[LAK on r²SCAN geometries] amorphous ternary oxide containing indium and zinc in a mole ratio of 5 to 1, Zn atom (bonded to 5 O; 3.38 Å from the defect) at an O vacancy holding one H (charge +1; as H on metal; the missing O was bonded to 4 In; nearest metals In at 2.0 Å, In at 2.3 Å, In at 2.5 Å, In at 2.9 Å and Zn at 3.4 Å) (remark: such values missed their lab check; a learned potential made the glass): quadrupole coupling C_Q of ⁶⁷Zn = 26.0 MHz
[HSE06] vacant O site in amorphous In–Zn oxide (In:Zn = 1:1), 5-site average, 4 In around the O site, Fermi level at the CBM, chemical potential from ½O2 (remark: a learned potential made the glass; not checked against measurements): formation energy (charge +2) = 2.35 eV
[r2SCAN] 4H-silicon carbide (#186), pair made of a substitutional Be impurity at the Si site and a substitutional B impurity at the C site (BeSi–BC), lowest-energy structure taken separately for each charge (remark: not checked against measurements): relaxation volume (charge -2, Fermi level at the valence band top) = 4.1 Å³, relaxation volume (charge -2, Fermi level at the conduction band bottom) = 3.4 Å³, slope of the formation energy with tensile biaxial strain in the (001) plane (charge -2, Fermi level at the valence band top) = -22 meV/%, slope of the formation energy with tensile strain under uniaxial stress along [100] (charge -2, Fermi level at the valence band top, minimum over orientations) = -38 meV/%, slope of the formation energy with tensile strain under uniaxial stress along [100] (charge -2, Fermi level at the valence band top, maximum over orientations) = 6 meV/%
[r²SCAN+rVV10] cluster of 6 tin atoms on an octahedrally coordinated (1T) PtSe2 monolayer, most stable flat-lying geometry: shortest Sn-Sn distance within the cluster = 2.81 Å, shortest distance to a surface Se atom = 2.74 Å, net Bader charge on the cluster = 1.21 e, net Hirshfeld spin moment on the cluster = 0.2 μB, adhesion energy against the free cluster frozen in this shape (positive if bound) = 2.26 eV
[LAK on r²SCAN geometries] amorphous multicomponent oxide with In, Ga and Zn cations in a mole ratio of 2:3:1, H atom (neighbours Ga at 1.52 Å (which has 3 O), In at 2.14 Å (5 O); nearest O at 2.40 and 2.44 Å; H at 2.24 Å) at an O vacancy holding two H (charge 0; as two H on metals; the missing O was bonded to 2 In and 2 Ga; nearest metals Ga at 2.2 Å, In at 2.3 Å, In at 2.4 Å, Ga at 2.5 Å and In at 3.4 Å) (remark: such values missed their lab check, which had only other elements; a learned potential made the glass): quadrupole coupling C_Q of ²H = 0.112 MHz, field-gradient asymmetry η = 0.06
[PBEsol ΔSCF on HSE06 geometries] Al2O3/As-terminated In0.5Ga0.5As(001), Ga atom (bonded to 1 O at 1.82 Å and 3 As at 2.50 to 2.61 Å; bonded to the added O; 2.5 Å into the In0.5Ga0.5As from the interface) at an As dangling bond (backed by one As, one Ga and one In) with O in place of the As (charge -2; 1.6 Å into the In0.5Ga0.5As from the interface) in a stack (remark: atoms' shifts narrowly missed their lab check; one small model of the interface; the alloy is an ordered stand-in; includes a wider rearrangement of the stack): core-level Ga 2p binding-energy shift (relative to the same atom without the defect) = -0.70 eV, initial-state part of the Ga 2p shift (relative to the same atom without the defect) = -0.98 eV, final-state (screening) part of the Ga 2p shift (relative to the same atom without the defect) = 0.28 eV
[PBEsol on HSE06 geometries] HZO (#7), pair made of a substitutional Al impurity at the Hf site and a substitutional Al impurity at the Hf site (AlHf–AlHf), polar orthorhombic phase, Hf and Zr in alternate (001) planes, charge -1, spin 1/2, about C1 symmetry, nucleus: Zr with 7 O at 2.05 to 2.35 Å, 3.52 Å from the atom with the most spin (remark: this charge is never the stable one): quadrupole coupling eQVzz/h of ⁹¹Zr = -26.9 MHz, net spin on the atom (in its Voronoi cell) = 0.000 electrons
[transition-state theory on rev-vdW-DF2//r²SCAN+rVV10] β-Si3N4(0001) (NH2: 6.0/nm², NH: 6.0/nm²), reaction N-Zr(NH2)2(NMe2)* + NH3 → N-Zr(NH2)3* + HNMe2 (co-reactant's ligand exchange; following N-H* + Zr(NMe2)4 → N-Zr(NMe2)3* + HNMe2 and then N-Zr(NMe2)3* + NH3 → N-Zr(NH2)(NMe2)2* + HNMe2 and then N-Zr(NH2)(NMe2)2* + NH3 → N-Zr(NH2)2(NMe2)* + HNMe2; the grafted Zr is bonded to one N, one NH and one NH2 of the surface), A_cell = 1.50 nm² (remark: r2SCAN+rVV10 missed its lab check on barriers; the products lie above the transition state): log10 of the rate of crossing the barrier in s⁻¹ (from the gas at 1 Torr, per free site, 100 °C) = 0.3, log10 of the rate of crossing the barrier in s⁻¹ (from the gas at 1 Torr, per free site, 200 °C) = 0.7, log10 of the rate of crossing the barrier in s⁻¹ (from the gas at 1 Torr, per free site, 300 °C) = 0.9, log10 of the rate of crossing the barrier in s⁻¹ (from the gas at 1 Torr, per free site, 400 °C) = 1.1, log10 of the rate constant of crossing the barrier in s⁻¹ (from the adsorbed state, 100 °C) = 3.0, log10 of the rate constant of crossing the barrier in s⁻¹ (from the adsorbed state, 200 °C) = 5.0
[harmonic transition-state theory on RPBE//rev-vdW-DF2] reaction Ta((CH3)3CN)(N(CH3)2)2(NH3)* → Ta((CH3)3CN)(N(CH3)2)2(NH2)* + H* on N-terminated ε-TaN(10-11): log10 of the backward rate constant in s⁻¹ (300 °C, per site at unit coverages) = -6.3
[PBE0-D3(BJ)//ωB97X-D3(BJ)] gas-phase ion-pair formation e⁻ + HfCl(NMe2) → HfCl⁻ + NMe2⁺ (rearranged) + e⁻ (remark: not checked against measurements; the spin-orbit correction may lower a closed shell slightly too much): thermochemical threshold energy at 0 K = 9.38 eV
[HSE06] As dangling bond (backed by two Ga and one As) with added OH near the interface of Al2O3 on As-terminated GaAs(001), bottom As-terminated (001) GaAs/Al2O3 interface #2, site 1.2 Å into GaAs (remark: one site in one model; one charge is only metastable; a lower structure may be missing; the passivant also bonds to other atoms; the passivant doesn't stay bonded at the defect; the defect moves or rebonds away from this site; a nearby site is lower; a lower state of another sort isn't counted; its depth differs with its charge; this method missed its lab check): transition level above valence band of GaAs (-1/-2) = -1.11 eV
[HSE06] α-quartz SiO2 (P3221), B on Si's site next to interstitial K, in its lowest form at each charge (remark: depends on the cell's size; not checked against measurements): pressure coefficient of the transition level's height above the valence band (+1/0) = -71 meV/GPa, pressure coefficient of the transition level's depth below the conduction band (+1/0) = 176 meV/GPa
[rev-vdW-DF2] H-terminated Si(110) (apart from the reaction site), band of the bend of SiH bonded to Ge and two Si (2 modes per cell) beside the reacting site before the step SiH4(g) → SiH3* + H* (at two bonded surface atoms (bare Ge and bare Ge)), 1.3 nm² per periodic cell: harmonic wavenumber (intensity-weighted mean) = 595 cm-1
[PBEsol on rescaled r²SCAN geometries] molybdenum monocarbide (#187), F bound to the Mo vacancy (remark: not checked against measurements): log10 of the vacancies per host atom needed to trap half of the F (100 °C) = -52.8, log10 of the vacancies per host atom needed to trap half of the F (400 °C) = -29.6, log10 of the vacancies per host atom needed to trap half of the F (800 °C) = -18.8
[PBEsol] a single Ag adatom on W(100) (remark: the same calculation in r2SCAN+rVV10 missed its lab check on barriers): hopping diffusion barrier in the easiest direction = 0.504 eV, hopping diffusion barrier in the second easiest direction = 0.515 eV
[PBEsol with a finer k-mesh on r²SCAN+rVV10 geometries] polar orthorhombic Hf0.5Zr0.5O2(111) thin film (space group Pca2_1) with platinum (111) top and bottom electrodes shorted together, 6 cation planes thick, ordered alloy, fcc Pt strained to fit the film, abrupt single-domain model, polarization counted from cubic fluorite, with 1/2 O added for each outermost cation at its top interface (remark: not checked against measurements; an electrode reconstructed): energy difference between the polarities (polarized up minus down) = -0.51 J/m²
[r2SCAN] amorphous multicomponent oxide with In, Ga and Zn cations in a mole ratio of 2:1:2, O atom (bonded to 2 In and 1 Zn; 3.86 Å from the defect) at an O vacancy (charge +2; the missing O was bonded to 1 In, 1 Ga and 1 Zn; nearest metals Ga at 1.9 Å, Zn at 2.0 Å, In at 2.6 Å, Ga at 3.3 Å and Ga at 3.3 Å) (remark: not checked against measurements; a learned potential made the glass; includes a lasting rearrangement of the glass; without the cell's charged background, about 0.2 eV higher per unit of positive charge; with the core hole its sign may differ): initial-state O 1s binding-energy shift (relative to its element's mean in the defect-free film) = -0.12 eV, initial-state O 1s binding-energy shift (relative to the same atom without the defect) = -0.24 eV
[optB88-vdW//rev-vdW-DF2] *CH3CH2NCH2 → *CH2CH2NCH2 + *H on Ni2Al3(10-11) (Al-terminated) (remark: not checked against measurements): reaction energy (each species adsorbed separately) = 0.08 eV
[r2SCAN] amorphous Ga-Zn oxide (Ga:Zn = 2:1), O atom (bonded to 3 Ga and 1 Zn; to 2 Ga and 2 Zn without the defect; 2.16 Å from the defect) at an O vacancy (charge +2; the missing O was bonded to 2 Ga and 1 Zn; nearest metals Ga at 2.1 Å, Zn at 2.1 Å, Ga at 2.5 Å, Zn at 2.8 Å and Ga at 3.1 Å) (remark: not checked against measurements; a learned potential made the glass; includes a lasting rearrangement of the glass; without the cell's charged background, about 0.2 eV higher per unit of positive charge; with the core hole its sign may differ): initial-state O 1s binding-energy shift (relative to its element's mean in the defect-free film) = 0.73 eV, initial-state O 1s binding-energy shift (relative to the same atom without the defect) = 0.76 eV
[harmonic transition-state theory on rev-vdW-DF2] dissociation of adsorbed CO2 into adsorbed CO and O on O-precovered Rh(211) (7.5 O atoms per nm²), slab cell with a surface area of 1.07 nm² (remark: this method missed its lab check on clean surfaces' barriers; the barrier may be too high, as the path starts above the reactants' lowest state; the layer rearranges into a higher form than its reference, and a lower one may exist): log10 of the forward rate constant in s⁻¹ (200 °C) = -0.7, log10 of the forward rate constant in s⁻¹ (300 °C) = 1.3, log10 of the forward rate constant in s⁻¹ (400 °C) = 2.7, log10 of the backward rate constant in s⁻¹ (300 °C, per site at unit coverages) = 7.1, log10 of the reaction probability per collision from the gas (300 °C, if the layer doesn't block it) = -10.5
[RPBE] indium arsenide (#216), under (111)[11-2] shear, all other stress components relaxed (remark: the same calculation in r2SCAN missed its lab check): ideal shear strength (first peak of the true stress) = 3.40 GPa
[ωB97M-V//ωB97X-D3(BJ)] encounter complex of AlH(CH3)2 and CH3CH(CH3)OH in the gas-phase protolysis yielding Al(CH3CH(CH3)O)(CH3)2 and H2, multiplicity = 1 (remark: not checked against measurements): enthalpy at 298 K relative to the separated reactants = -89.7 kJ/mol
[ωB97M-V//ωB97X-D3(BJ)] the gas-phase ion-pair formation e⁻ + NbF5(thf) → NbF5⁻ + THF⁺ + e⁻, thf: tetrahydrofuran (remark: not checked against measurements): thermochemical threshold energy at 0 K = 8.46 eV
[r²SCAN on HSE06 geometries] alpha-Al2O3 (R-3c), Ge on Al's site next to N on O's site, charge +1, spin 1/2, about C1 symmetry, nucleus: Al with 5 O at 1.86 to 1.98 Å and 1 N at 1.92 Å, 1.92 Å from the atom with the most spin (remark: the isotropic part lacks core polarization): isotropic ²⁷Al hyperfine coupling a = -22.5 MHz, axial ²⁷Al hyperfine coupling b (A∥ = a + 2b) = 0.92 MHz